At the DFT-PBEsol level, the (010) surface of SrRuSi2 (P21/m) (8.1 Å film) shows a density of states within about 0.2 eV of the Fermi energy of 0.636 states/eV per atom.
According to DFT-r2SCAN, Hg2Mg3ZnSSe5 (Cm) has a direction-averaged hole mass mh (harmonic mean) of 0.416 mₑ and a Hg2Zn4SSe5–Hg2Mg4SSe5 mixing energy (Cm endmembers as reference) of 4.098 meV/atom.
According to DFT-HSE06, a cobalt-on-iron substitution (Co_{Fe}) (site 2 of 2) in ScBiFe2O6 (R3) (12.5% Co) has a total magnetic moment per cell of 35 Bohr magnetons and a largest local spin magnetic moment μ_spin of 4.007 Bohr magnetons.
According to DFT-r2SCAN, the (11-20) facet of Hf2S3 (R-3) (9.1 Å film) has a calculated bandgap of 0.00 eV.
At the AM05 level, the (101) facet of Sr6Sb3O2 (I4/mmm) (14.6 Å film) shows a calculated bandgap of 0.00 eV.
At the DFT-r2SCAN level, a neutral C interstitial in Hf3C2Sb (P63/mmc) (36-atom cell) shows a largest displacement of a host atom of 0.194 Å.
At the DFT-r2SCAN level, a neutral Te-on-Co antisite in CoGeTe (Pbca) (24-atom cell) (remark: doubtful: the moment doesn't fit the electron count, so bands are partly filled on this k-mesh) shows a total magnetic moment per cell of 0.777 Bohr magnetons and a largest local spin magnetic moment μ_spin of 0.288 Bohr magnetons.
According to DFT-PBEsol, the (11-20) facet of Ba6IrPt (R-3) (7.6 Å film) has a surface energy γ of 0.49 J/m².
At the DFT (LDA) level, Cd5Pb3S2Se2Te4 (Fmmm) (remark: doubtful: it includes the strain energy of another functional's geometry) shows a Pb4SSeTe2–Cd4SSeTe2 mixing energy (Pmmm endmembers as reference) of 40.71 meV/atom.
At the N12 level, the (110) facet of WSb2S (C2/m) (15.6 Å film) (remark: doubtful: it includes the strain energy of another functional's geometry) shows a surface energy γ of 0.88 J/m².
At the PBEsol+DMFT level, ZnSc2Ni (P4/mmm) shows a largest persistent d-electron local moment in the paramagnet of 0.053 Bohr magnetons, a largest instantaneous d-shell magnetic moment of 1.020 Bohr magnetons and a m*/m_band of 1.081.
According to BEEF-vdW, the (010) facet of Au3In5Sb (Imm2) (20.9 Å film) has a surface energy γ of 0.45 J/m².
According to DFT-r2SCAN, RhNiSi4 (C2/m) has an a-axis lattice constant of 6.737 Å, a unit-cell parameter b of 3.889 Å, a c-axis length of 6.789 Å, a density ρ of 5.423 g/cm³, an average nearest-neighbor distance ⟨dNN⟩ of 2.357 Å and a mean separation ⟨d⟩ between silicon and its 4 closest neighbors of 2.389 Å.
According to PET-OMat-S (machine-learned potential), AgInHfS3 (Cmcm) has a K0 of 47 GPa.
At the DFT-r2SCAN level, a neutral lithium interstitial (Li_{i}) in tantala (Ta2O5) (Cmmm) (28-atom cell) shows a largest displacement of a host atom of 0.103 Å.
According to r²SCAN+SOC, a neutral C vacancy (next to 6 Hf) in Hf3ZrC2Sn2 (P3m1) (32-atom cell, from the pure elements) has a ΔEf of 3.53 eV.
At the DFT-HSE06 level, Sc8GaB18 (C2/m) (close pair) (remark: doubtful: it includes the strain energy of another functional's geometry) shows a pair association energy (negative favors association) of 0.060 eV.
At the DFT (LDA) level, a nickel-on-iridium substitution (Ni_{Ir}) (4-fold site) in BaIr2Sn2 (Cmme) (1 in 12) shows a density of states within about 0.4 eV of the Fermi energy of 0.658 states/eV per atom.
According to DFT-HSE06, a neutral silicon-on-aluminum antisite (Si_{Al}) in La3PdAl3Si2 (P31m) (27-atom cell) has a density of states within about 0.4 eV of the Fermi energy of 0.337 states/eV per atom.
At the vdW-DF3-opt1 level, Si3CN4 (Pm) shows an effective mass of electrons of 0.53 mₑ.
At the DFT-HSE06 level, the (10-10) facet of BaLa2Se3 (P-3m1) (15.0 Å film) shows a work function of 3.35 eV.
At the BLYP level, the (110) surface of CoNi3Si4 (Pmc21) (8.5 Å film) shows a density of states within about 0.2 eV of the Fermi energy of 0.423 states/eV per atom.
According to DFT-r2SCAN, Ti5Si2N3 (Immm) has a formation enthalpy of -1.22 eV atom⁻¹.
At the DFT-r2SCAN level, Sr2SnO2S2 (C2/m) shows an a-axis lattice constant of 12.14 Å, a unit-cell parameter b of 3.830 Å and a c-axis length of 7.024 Å.
At the DFT-PBEsol level, the (101) facet of BaCaPb (P4/nmm) (4.4 Å film) shows a surface energy γ of 0.53 J/m².
According to MS-PBEl, In substituting for Mg (next to 2 Ag, 6 Au and 6 Mg) in Mg3Au2Ag2 (C2/m) (1 in 12) has a density of states within about 0.4 eV of the Fermi energy of 0.271 states/eV per atom.
At the DFT-r2SCAN level, the (110) facet of V3Cr5 (P4/mmm) (6.1 Å film) shows a surface energy γ of 3.42 J/m².
At the r²SCAN+rVV10 level, a nickel-on-platinum substitution (Ni_{Pt}) in NbPt2 (Immm) (1 in 18) shows a density of states within about 0.4 eV of the Fermi energy of 0.537 states/eV per atom.
According to DFT-HSE06, the (010) facet of CsNa2H2F (Immm) (11.5 Å film) has a calculated bandgap of 3.84 eV.
According to vdW-DF-cx, TiV2Ru (F-43m) has a density of states within about 0.2 eV of the Fermi energy of 1.163 states/eV per atom and a mean magnitude of the group velocity on the Fermi surface of 3.746 10⁵ m/s.
At the PBEsol+DMFT level, Be substituting for Si in Co3Si (P63/mmc) (1 in 6) shows a largest persistent d-electron local moment in the paramagnet of 0.412 Bohr magnetons and a largest instantaneous d-shell magnetic moment of 1.477 Bohr magnetons.
According to PET-OMat-S (machine-learned potential), Br substituting for Te in Zr6RuTe2 (P31m) (1 in 6) has a substitution energy of 1.33 eV.